gas-phase dissociative ionization e⁻ + Ru(allyl)Cl(CO)3 → Ru(allyl)(CO)3⁺ + Cl + 2 e⁻; B2GP-PLYP-D3(BJ)//ωB97X-D3(BJ) (remark: not checked against measurements); minimum energy thermochemically required for the reaction at 0 K: 10.32 eV
the gas-phase dissociative electron attachment e⁻ + AsOI → AsO + I⁻; PBE0-D3(BJ)//ωB97X-D3(BJ) (remark: not checked against measurements); minimum energy thermochemically required for the reaction at 0 K: -0.68 eV
the gas-phase dissociative ionization e⁻ + ZrF4(C2H4) → ZrF4⁺ + C2H4 + 2 e⁻; r²SCAN-D4//ωB97X-D3(BJ) (remark: not checked against measurements); minimum energy thermochemically required for the reaction at 0 K: 13.79 eV
gas-phase dissociative electron attachment e⁻ + AlMe2Cl → AlMe2 + Cl⁻; B2GP-PLYP-D3(BJ)//ωB97X-D3(BJ) (remark: not checked against measurements); minimum energy thermochemically required for the reaction at 0 K: 1.72 eV
NbOCl2⁺ formation from gas-phase NbOCl3 (e⁻ + NbOCl3 → NbOCl2⁺ + Cl + 2e⁻); B2GP-PLYP-D3(BJ)//ωB97X-D3(BJ) (remark: not checked against measurements); minimum energy thermochemically required for the reaction at 0 K: 13.09 eV
the gas-phase ion-pair formation e⁻ + CHFBrI → CHBrI⁺ + F⁻ + e⁻; B2GP-PLYP-D3(BJ)//ωB97X-D3(BJ) (remark: not checked against measurements); minimum energy thermochemically required for the reaction at 0 K: 8.92 eV
WCl⁺ formation from gas-phase WHCl (e⁻ + WHCl → WCl⁺ + H + 2e⁻); PBE0-D3(BJ)//ωB97X-D3(BJ) (remark: not checked against measurements); minimum energy thermochemically required for the reaction at 0 K: 10.87 eV
ionizing collision of an electron with a free LaCl2(NCO) molecule producing LaCl(NCO) + Cl⁺ + 2e; r²SCAN-D4//ωB97X-D3(BJ) (remark: not checked against measurements); minimum energy thermochemically required for the reaction at 0 K: 18.30 eV
gas-phase dissociative ionization e⁻ + Sn(allyl)Cl3 → SnCl3⁺ + allyl + 2 e⁻; r²SCAN-D4//ωB97X-D3(BJ) (remark: not checked against measurements); minimum energy thermochemically required for the reaction at 0 K: 10.67 eV
gas-phase dissociative electron attachment e⁻ + W(vinyl)Cl5 → WCl5 + C2H3⁻; PBE0-D3(BJ)//ωB97X-D3(BJ) (remark: not checked against measurements); minimum energy thermochemically required for the reaction at 0 K: 0.89 eV
the gas-phase ion-pair formation e⁻ + IF2 → IF⁺ + F⁻ + e⁻; r²SCAN-D4//ωB97X-D3(BJ) (remark: not checked against measurements); minimum energy thermochemically required for the reaction at 0 K: 9.44 eV
IrO3⁺ formation from gas-phase IrO4 (e⁻ + IrO4 → IrO3⁺ + O + 2e⁻); r²SCAN-D4//ωB97X-D3(BJ) (remark: not checked against measurements); minimum energy thermochemically required for the reaction at 0 K: 13.52 eV
gas-phase dissociative electron attachment e⁻ + SiHMe2Cl → SiHMeCl⁻ + CH3; ωB97M-V//ωB97X-D3(BJ) (remark: not checked against measurements); minimum energy thermochemically required for the reaction at 0 K: 2.29 eV
gas-phase dissociative ionization e⁻ + CdMe2 → CdMe + CH3⁺ + 2 e⁻; r²SCAN-D4//ωB97X-D3(BJ) (remark: not checked against measurements); minimum energy thermochemically required for the reaction at 0 K: 12.58 eV
dissociative electron attachment to gas-phase MoHF2 yielding H⁻ and MoF2; B2GP-PLYP-D3(BJ)//ωB97X-D3(BJ) (remark: not checked against measurements); minimum energy thermochemically required for the reaction at 0 K: 2.11 eV
the gas-phase ion-pair formation e⁻ + Si(NMe2)(OMe)2 → Si(OMe)2⁺ + NMe2⁻ + e⁻; ωB97M-V//ωB97X-D3(BJ) (remark: not checked against measurements); minimum energy thermochemically required for the reaction at 0 K: 9.90 eV